DFT results

atomic Br adsorbed on Mo(111)
functional: RPBE//rev-vdW-DF2
remark: the same calculation in rev-vdW-DF2 missed its lab check on binding energies
Gibbs adsorption energy within the harmonic approximation at 200 °C and 10 Pa: -2.58 eV
Gibbs adsorption energy within the harmonic approximation at 300 °C and 10 Pa: -2.38 eV
Gibbs adsorption energy within the harmonic approximation at 400 °C and 10 Pa: -2.18 eV